Task: estimate the HSE result for a (010)-oriented surface of V₅Ru₆Zn [Cmmm] (film thickness 6.3 Å).
Answer: work function 5.02 eV

Q: What does r²SCAN give for a (110) film of BaCd (about 9 Å thick, with Sr for the outermost Ba)?
A: The work function is 2.87 eV.

Task: estimate the r2SCAN+SOC result for a (100)-oriented surface of NbPd [C2/m] (film thickness 4.5 Å).
Answer: work function 4.29 eV

Task: estimate the HSE result for the (11-20) surface of LaPd2Ga [P63/mmc] (11.0 Å film).
Answer: work function 3.48 eV

Task: estimate the r²SCAN result for a (100)-oriented surface of ScAlGe [P4/nmm] (film thickness 7.7 Å).
Answer: work function 3.81 eV

Q: What does HSE give for a (110)-oriented surface of YScCu [I4mm] (film thickness 9.4 Å)?
A: The work function is 2.99 eV.

Task: estimate the HSE result for a (001)-oriented surface of Ca₂W₂N₅ [C2/m] (film thickness 17.1 Å).
Answer: work function 2.68 eV

Q: What does LDA give for a sheet of InGe6Te8 [R-3] (1 layer) (remark: doubtful)?
A: The work function is 5.25 eV.

Q: What does r2SCAN+SOC give for a (11-20)-oriented surface of Ta₄ZnGaC₂ [P-6m2] (film thickness 6.2 Å)?
A: The work function is 3.75 eV.

Q: What does HSE give for the (0001) surface of Y2Pt6P [R-3m] (17.0 Å film)?
A: The work function is 4.72 eV.

Q: What does r2SCAN+SOC give for the (110) surface of ScZrN2 [P4/mmm] (4.5 Å film)?
A: The work function is 2.03 eV.

Q: What does AM05 give for a (100) thin film of VRh₂ (~10 Å thick, outermost Rh replaced by Ni)?
A: The work function is 4.24 eV.

Q: What does r²SCAN give for a (001)-oriented surface of TiVO₄ [Pmma] (film thickness 9.4 Å)?
A: The work function is 5.22 eV.

Q: What does HSE give for a (0001)-oriented surface of MnAu₃ [P6₃/mmc] (film thickness 11.7 Å) (remark: not the ground state)?
A: The work function is 4.85 eV.

Task: estimate the GGA-PBEsol result for a (10-10)-oriented surface of YSc₂S₃ [P-3m1] (film thickness 9.6 Å).
Answer: work function 3.68 eV

Q: What does HSEsol give for a (100)-oriented surface of BaAu₂InSn [I-4m2] (film thickness 4.6 Å)?
A: The work function is 3.64 eV.

Task: estimate the PBEsol+SOC result for the (100) surface of LaRuFeSi2 [I-4m2] (4.1 Å film).
Answer: work function 4.06 eV

Task: estimate the r2SCAN+rVV10 result for a (101)-oriented surface of V₄Fe₅Al [P4/mmm] (film thickness 11.1 Å) (remark: doubtful).
Answer: work function 3.95 eV

Task: estimate the HISS result for a (010) thin film of Pt₅In (~8 Å slab cut parallel to {110} of the cubic parent structure, with Pd occupying the outermost Pt sites).
Answer: work function 4.77 eV

Q: What does r²SCAN give for a (001) thin film of TiPd₂ (~9 Å thick, outermost Pd replaced by Pt)?
A: The work function is 4.94 eV.

Task: estimate the r2SCAN+SOC result for a (0001)-oriented surface of Sc₂Pd₂Sn [R-3m] (film thickness 4.9 Å).
Answer: work function 3.00 eV

Task: estimate the GGA-PBEsol result for a (100)-oriented surface of TiRuAgAl [I-4m2] (film thickness 3.7 Å).
Answer: work function 3.85 eV

Task: estimate the GGA-PBEsol result for a (100)-oriented surface of Sr₂Ag₂Ga [C2/c] (film thickness 10.0 Å).
Answer: work function 2.53 eV

Q: What does r²SCAN give for a (101)-oriented surface of FeBi₂ [I4/mcm] (film thickness 6.5 Å) (remark: doubtful)?
A: The work function is 4.16 eV.

Q: What does rev-vdW-DF2 give for the (010) surface of MoRuGe4 [P21/m] (7.0 Å film)?
A: The work function is 4.74 eV.

Q: What does r²SCAN give for a (100)-oriented surface of LaCo₂AsN [Cmcm] (film thickness 3.7 Å)?
A: The work function is 3.20 eV.

Q: What does GGA-PBEsol give for the (110) surface of SrCa2Ga [P4/mmm] (5.3 Å film)?
A: The work function is 2.83 eV.

Q: What does WC give for a (001) thin film of BaNiGe (thickness t ≈ 8 Å (ordered-cell indices), Ga substitution at the outermost Ge sites)?
A: The work function is 3.47 eV.

Q: What does HISS give for a (110)-oriented surface of Rh₅CuAl₄ [P4/mmm] (film thickness 6.3 Å)?
A: The work function is 4.80 eV.

Q: What does GGA-PBEsol give for a (11-20)-oriented surface of SrAg₂Zn [R-3m] (film thickness 6.8 Å)?
A: The work function is 3.58 eV.

Task: estimate the TM result for a (001) film of ScZnIn2 (about 7 Å thick ({0001} on the underlying hexagonal axes), with Ga for the outermost In).
Answer: work function 3.83 eV

Q: What does rVV10 give for a sheet of Ge2PtSe2Te2 [C2/m] (3 layers)?
A: The work function is 5.32 eV.